Computed values

## rutile tin dioxide [#136], mercury replacing tin, charge -1, spin 1/2, about C2h symmetry, nucleus: Sn with 6 O at 2.03 to 2.08 Å, 3.72 Å from the atom with the most spin, mean of 2 alike
HSE06 results
remark: rough, as it's sensitive to the k-mesh; the isotropic part lacks core polarization
¹¹⁹Sn isotropic hyperfine parameter: 49.7 MHz
¹¹⁹Sn dipolar hyperfine coupling T (A∥ = a_iso + 2T): -3.14 MHz

## β-gallium oxide, complex formed by tin replacing gallium and nitrogen replacing oxygen, charge +1, spin 1/2, on the Ga site with 6 O at a mean 2.00 Å and the O site with 3 Ga at a mean 1.87 Å, about Cs symmetry, nucleus: Sn with 5 O at 2.03 to 2.11 Å and 1 N at 2.05 Å, part of the defect, 2.05 Å from the atom with the most spin
PBEsol on HSE06 geometries results
remark: the isotropic part lacks core polarization
¹¹⁹Sn isotropic hyperfine parameter: 317 MHz
¹¹⁹Sn dipolar hyperfine coupling T (A∥ = a_iso + 2T): 7.77 MHz

## c-silicon, complex formed by an interstitial cobalt atom and a substitutional tin atom, charge +1, spin 1, about C2v symmetry, nucleus: Sn with 4 Si at 2.52 to 2.57 Å and 1 Co at 2.85 Å, part of the defect, 2.85 Å from the atom with the most spin
HSE06 results
remark: rough, as it's sensitive to the k-mesh; the isotropic part lacks core polarization
¹¹⁹Sn isotropic hyperfine parameter: -40.0 MHz
¹¹⁹Sn dipolar hyperfine coupling T (A∥ = a_iso + 2T): -3.32 MHz

## wurtzite gallium nitride [#186], complex formed by a gallium vacancy and tin replacing gallium, charge 0, spin 1, about Cs symmetry, nucleus: Sn with 4 N at 1.98 to 2.11 Å, part of the defect, 4.62 Å from the atom with the most spin
PBEsol on HSE06 geometries results
remark: the isotropic part lacks core polarization
¹¹⁹Sn isotropic hyperfine parameter: 21.8 MHz
¹¹⁹Sn dipolar hyperfine coupling T (A∥ = a_iso + 2T): -1.72 MHz